Computed values

Q: What does r2SCAN give for ScAlB4 (Immm)?
A: The cell volume per atom is 9.3 Å³ per atom.

Task: estimate the r2SCAN result for Sn3NiBa (I4mm, tetragonal).
Answer: width of the hyperbolic energy window 0.00 eV, chroma √(a*² + b*²) 2, lightness index L* 80, a* value 2, CIELAB yellow-blue coordinate b* 1 and lowest principal plasma energy 3.59 eV